Relaxed structures from a DFT study of the aqueous cleavage of the Si-N bond of SiF3-NHSi(OH)3 (a cluster model of silicon nitride) by H3PO4; 3 further explicit waters

They can include metastable forms and fragments. Learned potentials proposed many of the starting structures.

The reactants' complex (3 F, 13 H, 1 N, 10 O, 1 P and 2 Si atoms, singlet), relaxed in B3LYP-D4 in a continuum of water:
30
pbc="F F F"
O 2.02 0.368 -1.898
Si 0.477 0.702 -2.26
O 0.335 1.216 -3.805
O -0.497 -0.602 -2.009
N -0.125 2.025 -1.323
Si 0.345 2.751 0.103
F 1.716 2.185 0.662
F 0.552 4.325 -0.062
F -0.729 2.663 1.282
O -2.027 -0.47 0.166
P -1.12 -1.052 1.323
O -2.009 -0.967 2.6
O -1.011 -2.608 1.102
O 0.198 -0.366 1.409
O -2.105 1.406 3.611
O 2.346 -1.322 0.138
O 0.517 -2.92 -1.049
H 2.234 -0.244 -1.142
H 0.382 0.564 -4.521
H -0.105 -1.496 -1.824
H -0.966 2.449 -1.731
H -1.552 -0.453 -0.715
H -2.049 -0.041 3.03
H -0.461 -2.853 0.297
H -1.592 1.483 4.432
H -1.64 1.972 2.971
H 3.155 -1.401 0.664
H 1.633 -0.982 0.741
H 1.371 -2.576 -0.691
H 0.709 -3.755 -1.503

The products' complex (3 F, 13 H, 1 N, 10 O, 1 P and 2 Si atoms, singlet), relaxed in B3LYP-D4 in a continuum of water:
30
pbc="F F F"
O -0.152 -0.277 -2.947
Si 1.245 -0.529 -2.199
O 2.402 -0.59 -3.335
O 1.594 0.466 -0.976
N 1.209 -2.21 -1.472
Si -1.383 -0.663 1.565
F -2.85 -1.159 2.048
F -0.889 -1.148 0.083
F -0.679 -2.077 2.213
O -2.067 1.039 -1.721
P -1.875 1.662 -0.384
O -0.409 2.245 -0.299
O -2.885 2.853 -0.105
O -2.123 0.773 0.845
O 1.937 -2.354 1.228
O 0.276 2.868 2.072
O -0.461 0.301 2.552
H -0.904 0.203 -2.488
H 3.336 -0.693 -3.098
H 0.935 1.143 -0.697
H 0.25 -2.578 -1.436
H 1.761 -2.888 -2.012
H 0.001 1.985 2.422
H -2.947 3.506 -0.824
H 1.066 -2.38 1.672
H 2.372 -3.184 1.476
H -0.308 3.514 2.499
H 1.558 -2.248 -0.477
H -0.134 2.596 0.633
H 0.121 -0.176 3.163

An intermediate (3 F, 13 H, 1 N, 10 O, 1 P and 2 Si atoms, singlet), relaxed in B3LYP-D4 in a continuum of water:
30
pbc="F F F"
O 0.943 1.872 -3.061
Si 0.609 1.172 -1.616
O 0.671 -0.462 -1.704
O 1.836 1.521 -0.549
N -0.92 1.796 -1.191
Si -1.893 1.552 0.2
F -3.153 2.495 -0.389
F -2.908 0.258 0.32
F -1.811 2.504 1.54
O -0.281 1.093 3.357
P 0.17 0.141 2.17
O 0.013 -1.266 2.644
O 1.682 0.456 1.858
O -0.606 0.509 0.905
O 2.289 -2.2 -0.364
O 0.159 -3.005 0.791
O -1.517 -1.937 -0.926
H 1.772 1.655 -3.513
H -0.154 -0.977 -1.527
H 2.144 2.44 -0.507
H -1.348 2.383 -1.906
H -0.621 1.958 3.058
H 0.081 -2.36 1.592
H 1.823 0.899 0.967
H 1.852 -1.486 -0.89
H 2.841 -1.736 0.286
H 1.061 -2.755 0.347
H -0.546 -2.696 0.136
H -2.156 -1.349 -0.479
H -2.032 -2.477 -1.546

An intermediate (3 F, 13 H, 1 N, 10 O, 1 P and 2 Si atoms, singlet), relaxed in B3LYP-D4 in a continuum of water:
30
pbc="F F F"
O -1.455 2.306 -0.591
Si -0.356 2.207 0.578
O 1.215 2.166 0.157
O -0.559 3.558 1.469
N -0.724 0.783 1.62
Si -0.345 -1.049 1.093
F 0.036 -2.64 0.662
F -1.943 -1.222 0.584
F -0.701 -1.507 2.658
O -0.066 -2.451 -1.983
P 0.474 -0.96 -1.905
O 1.905 -0.823 -2.279
O -0.427 -0.165 -2.912
O 0.164 -0.438 -0.478
O -2.716 0.175 -1.647
O 3.316 -0.561 0.024
O 1.389 -0.755 1.656
H -1.929 1.534 -0.992
H 1.554 1.367 -0.275
H 0.148 3.845 2.067
H -0.252 0.92 2.523
H -0.042 -2.902 -1.11
H 2.186 -0.708 0.989
H -1.371 -0.054 -2.59
H -3.624 0.198 -1.986
H -2.699 -0.455 -0.897
H 2.916 -0.676 -0.876
H -1.724 0.809 1.859
H 3.961 -1.279 0.121
H 1.668 -1.226 2.459

An intermediate (3 F, 13 H, 1 N, 10 O, 1 P and 2 Si atoms, singlet), relaxed in B3LYP-D4 in a continuum of water:
30
pbc="F F F"
O 1.084 1.638 0.973
Si -0.058 2.19 -0.051
O 0.21 1.844 -1.603
O -0.294 3.783 0.174
N -1.652 1.517 0.457
Si -2.133 -0.3 -0.108
F -2.593 0.335 -1.524
F -3.2 -0.31 1.114
F -2.561 -1.831 -0.574
O 1.882 -0.948 0.416
P 0.583 -1.652 0.645
O 0.265 -1.968 2.137
O 0.431 -3.025 -0.062
O -0.542 -0.684 0.13
O 0.589 -2.742 -2.594
O 0.216 0.287 3.418
O 1.751 -0.248 -2.255
H 1.527 0.778 0.761
H 0.774 1.072 -1.884
H 0.411 4.415 -0.037
H -2.407 2.154 0.174
H -1.687 1.53 1.486
H 0.265 -1.13 2.724
H 0.48 -2.972 -1.095
H -0.294 -2.67 -2.991
H 0.98 -1.836 -2.652
H 0.828 0.369 4.166
H 0.548 0.913 2.742
H 2.557 -0.023 -2.745
H 2.04 -0.487 -1.343

An intermediate (3 F, 13 H, 1 N, 10 O, 1 P and 2 Si atoms, singlet), relaxed in B3LYP-D4 in a continuum of water:
30
pbc="F F F"
O -1.646 2.342 -0.6
Si -1.13 2.22 0.953
O 0.465 2.441 1.083
O -2.006 3.326 1.764
N -1.462 0.578 1.578
Si -0.293 -0.964 1.056
F 0.637 -2.288 0.535
F -1.697 -1.708 0.491
F -0.516 -1.601 2.597
O -0.538 -1.317 -2.743
P 0.165 -0.16 -1.993
O 1.681 -0.249 -2.27
O -0.409 1.152 -2.614
O -0.118 -0.119 -0.509
O 0.06 -3.595 -1.785
O 3.099 0.098 -0.241
O 1.124 -0.065 1.572
H -2.481 2.796 -0.799
H 0.944 1.589 1.283
H -1.865 3.475 2.711
H -1.454 0.6 2.606
H -0.283 -2.271 -2.428
H 2.437 -0.002 0.5
H -0.925 1.694 -1.944
H 0.322 -3.3 -0.885
H 0.859 -3.988 -2.172
H 2.318 -0.095 -1.436
H -2.421 0.299 1.337
H 3.735 -0.625 -0.128
H 1.397 -0.263 2.48

An intermediate (3 F, 13 H, 1 N, 10 O, 1 P and 2 Si atoms, singlet), relaxed in B3LYP-D4 in a continuum of water:
30
pbc="F F F"
O 0.964 0.879 -4.253
Si 0.403 0.495 -2.765
O -1.117 -0.129 -3.014
O 1.405 -0.655 -2.162
N 0.258 1.887 -1.788
Si -0.13 2.096 -0.132
F 0.986 1.942 1.068
F 0.129 3.754 -0.175
F -1.652 2.319 0.417
O -0.955 -2.125 0.117
P -1.53 -0.695 0.228
O -2.624 -0.523 -0.871
O -2.297 -0.482 1.545
O -0.379 0.286 0.015
O 1.517 -0.317 2.606
O 1.356 -2.498 1.009
O -0.965 -0.683 3.655
H 1.902 1.097 -4.362
H -1.191 -0.913 -3.583
H 1.3 -0.886 -1.225
H 0.465 2.759 -2.275
H 0.025 -2.288 0.464
H -2.21 -0.377 -1.774
H -1.752 -0.561 2.447
H 2.286 -0.171 3.178
H 1.426 0.492 2.065
H 1.534 -1.707 1.581
H 2.046 -2.497 0.327
H -0.024 -0.529 3.377
H -1.175 0.028 4.282
